{"compound": "ZrO2:Sc (12.5 cat%) in the monoclinic P21/c phase with compensating V_O on 3.12% of sites", "system": "clamped to the polar phase's (001) plane at -2% biaxial strain, in its own lowest orientation, one quasi-random Zr28Sc4O62 cell", "method": "r²SCAN+rVV10", "density [g/cm³]": 5.703, "effective polar phonon frequency [cm-1]": 370}
{"compound": "B migration toward the Si-terminated (111) face of NiSi2 from below", "system": "2.0 B atoms/nm², from its most stable site up to 2.58 Å deep to that on the surface", "method": "BEEF-vdW on rescaled rev-vdW-DF2 geometries", "remark": "not checked against measurements; a host atom moved far off its site; metastable, as a structure with a displaced host atom lies lower; a lower route may have been missed; a lower minimum on the inner side makes the barrier from there higher; the saddle leads to a state with a displaced host atom", "overall barrier (without zero-point energy) [eV]": 0.32}
{"compound": "gaseous PH(NEtMe)2", "system": "name: bis(ethylmethylamino)phosphine", "method": "ωB97M-V without VV10//ωB97X-D3(BJ)", "dipole moment [D]": 1.83}
{"compound": "Ga vacancy near the GaN(1-100)/SiO2 interface", "system": "6.3 Å into the GaN from interface 1, at a site bonded to 4 N", "method": "HSE06", "remark": "one site in one model; this method missed its lab check", "vertical level above valence band of GaN (charge -2 to -3) [eV]": 3.05, "relaxation energy after the vertical transition (charge -2 to -3) [eV]": 0.70, "vertical level above valence band of GaN (charge -3 to -2) [eV]": 1.76, "relaxation energy after the vertical transition (charge -3 to -2) [eV]": 0.59, "mass-weighted displacement ΔQ between the charge states (-2/-3) [amu^½ Å]": 1.9}
{"compound": "β-Si3N4(0001) surface with 6.0 NH2 and 6.0 NH groups per nm²", "system": "etch step (*N)2(*NH)SiF + HF(g) + HF(g) → (*N)(*NH)SiF2 + *NH + HF(g) (HF breaking the Si-N back bond (to *N), with a second HF as the proton's relay), 1.50 nm² cell", "method": "HSE06-D3(BJ)//r²SCAN+rVV10", "remark": "r2SCAN+rVV10 missed its lab check on barriers; a barrierless path may exist; a higher saddle may lie on the way; the saddle covers only part of the step", "activation barrier (from the adsorbed state) [eV]": 1.69, "transition-state energy (relative to the separated reactants) [eV]": 0.11, "reverse barrier (from the adsorbed products) [eV]": 0.23}
{"compound": "antiferrodistortive O3SrTi", "system": "Ag_Ti, charge -2, spin 1/2, about Ci symmetry, nucleus: Ag with 6 O at 2.07 to 2.24 Å, part of the defect and with the most spin", "method": "r²SCAN on HSE06 geometries", "remark": "transition-metal guests' couplings missed their lab check; some of the distortion may be the host's own; the orbital term is left out, and may be large", "isotropic ¹⁰⁷Ag hyperfine coupling a [MHz]": 80.9, "axial ¹⁰⁷Ag hyperfine coupling b (A∥ = a + 2b) [MHz]": -30.5}
{"compound": "dried amorphous SiO2, with strained, exposed Si and 1.4 free OH per nm²", "system": "C atom (bonded to 3 H and C; one of 4 alike) of intact adsorbed Zr(NEtMe)4, coverage 0.69 per nm²", "method": "PBEsol ΔSCF on r²SCAN+rVV10 geometries", "remark": "its lab check passed, but had no case like this; one small patch, and a learned potential made the glass; the surface is metastable, as it has a lower form; at best metastable, as a reacted form is lower", "core-level C 1s binding energy (from the vacuum level of the adsorbate-free surface, calibrated to one measured line) [eV]": 290.12}
{"compound": "bare (110)-oriented niobium surface", "system": "ordered monolayer of the carboxylic acid C13H26O2 (R-COOH → RCOO* + ½ H2, R = dodecyl), 5.21 molecules per nm², 2 per cell", "method": "rev-vdW-DF2", "remark": "this kind of calculation missed its lab check; a carboxylate has bent over, and binds through its carbon too", "monolayer thickness (from the uncoated surface's top atom to the molecules', not counting H) [Å]": 15.5}
{"compound": "amorphous In-Ga oxide (In:Ga = 1:5)", "system": "O atom (of those within 4 Å) whose 1s level changes most at interstitial H (charge -1)", "method": "r²SCAN ΔSCF", "remark": "not checked against measurements; a learned potential made the glass; without the cell's charged background, about 0.2 eV higher per unit of positive charge; some sites include a lasting rearrangement of the glass; most sites probably have a lower form", "core-level O 1s binding-energy shift (relative to its element's mean in the defect-free film, mean over 32 sites) [eV]": -0.31, "core-level O 1s binding-energy shift (relative to its element's mean in the defect-free film, lowest of 32 sites) [eV]": -1.20, "core-level O 1s binding-energy shift (relative to its element's mean in the defect-free film, highest of 32 sites) [eV]": 0.54, "core-level O 1s binding-energy shift (relative to its element's mean in the defect-free film, mean over the 14 sites where it's bonded to 3 Ga) [eV]": -0.16, "core-level O 1s binding-energy shift (relative to its element's mean in the defect-free film, mean over the 3 sites where it's bonded to 2 In and 1 Ga) [eV]": -0.50, "core-level O 1s binding-energy shift (relative to its element's mean in the defect-free film, mean over the 8 sites where it's bonded to 1 In and 2 Ga) [eV]": -0.43}
{"compound": "gas-phase formation of NbH2F3 and SiH3F from NbHF4 and SiH4 via ligand exchange", "method": "CCSD(T)//ωB97X-D3(BJ)", "remark": "not checked against measurements", "reaction enthalpy at 298 K [kJ/mol]": 48.0}
{"compound": "unsaturated Ga bond with As_2O back-bonds near the interface of Al2O3 on cation-terminated In0.5Ga0.5As(001)", "system": "0.5 Å into the In0.5Ga0.5As from interface 1, the upper cation-terminated (001) face of In0.5Ga0.5As against Al2O3, total charge 0, reaction: Ga• + HF → Ga-F + H", "method": "RPBE", "remark": "one path at one site in one model; the released atom ends up bonded, not free; an end point may not be fully relaxed; the path dips below its start; the reactants have a lower arrangement; not checked against measurements", "energy of the initial state relative to the neutral dangling bond alone and HF in the gas [eV]": 0.00}
{"compound": "fluorinated monoclinic HfO2(-111) surface (18.3 F/nm²)", "system": "Al atom (bonded to 2 C, and to F of the surface) of intact adsorbed AlMe3, coverage 0.76 per nm²", "method": "r²SCAN ΔSCF on r²SCAN+rVV10 geometries", "remark": "its lab check passed, but had no case like this; the surface is metastable, as it has a lower form; partly dissociated, with a bond stretched by over 18%; its calibration, in a metal, may not carry over; at best metastable, as a reacted form is lower; a bond of the surface opens", "core-level Al 2p3/2 binding energy (from the vacuum level of the adsorbate-free surface, calibrated to one measured line) [eV]": 80.42}
{"compound": "the reaction NH3* → NH2* + H* on Rh(111) precovered with 1.9 (MeCp) per nm²", "system": "1.57 nm² cell", "method": "rev-vdW-DF2", "remark": "this method missed its lab check on clean surfaces' barriers; the clean surface's cell may differ in width", "energy of the transition state less that on the clean surface, both relative to the gas [eV]": 0.18}
{"compound": "Ga-Zn-O in the amorphous phase (Ga:Zn at. ratio 5:1)", "system": "O atom (bonded to 3 Ga; 3.00 Å from the defect) at an O vacancy (charge +2; the missing O was bonded to 3 Ga; nearest metals Ga at 2.1 Å, Ga at 2.6 Å, Ga at 2.7 Å, Ga at 2.9 Å and Ga at 3.8 Å)", "method": "r2SCAN", "remark": "not checked against measurements; a learned potential made the glass; includes a lasting rearrangement of the glass; without the cell's charged background, about 0.2 eV higher per unit of positive charge; with the core hole its sign may differ", "initial-state O 1s binding-energy shift (relative to its element's mean in the defect-free film) [eV]": 0.32, "initial-state O 1s binding-energy shift (relative to the same atom without the defect) [eV]": 0.30}
{"compound": "the aqueous cleavage of the Zr-O bond of Zr(OH)3-OZr(OH)3 (a cluster model of ZrO2) by H2PO4⁻", "system": "3 further explicit waters, etchant at 1 mol/L, a path on which the metal first binds the new group", "method": "r²SCAN-D4/SMD//B3LYP-D4", "remark": "this method missed its lab check; includes the metal's uptake of water; the metal may hold too few waters; forms with a further bridge, which can be much lower, were left out", "Gibbs energy of the reactant complex relative to the separated reactants (25 °C) [kJ/mol]": -73.3, "Gibbs energy of the first transition state relative to the separated reactants (Zr-O forms and H transfer, 25 °C) [kJ/mol]": -68.7, "Gibbs energy of the second intermediate relative to the separated reactants (with the bond whole and a new group other than water on the metal, 25 °C) [kJ/mol]": -86.0, "Gibbs energy of the third transition state relative to the separated reactants (Zr-O breaks, 25 °C) [kJ/mol]": -68.4, "Gibbs energy of the product complex relative to the separated reactants (25 °C) [kJ/mol]": -97.0}
{"compound": "m-HfO2 (P21/c) with 1.56% Se on the anion sublattice", "system": "stress-free, Hf32O63Se cell", "method": "r²SCAN+rVV10", "mean Born effective charge of Hf [e]": 5.15, "mean Born effective charge of O [e]": -2.59, "mean Born effective charge of Se [e]": -1.68}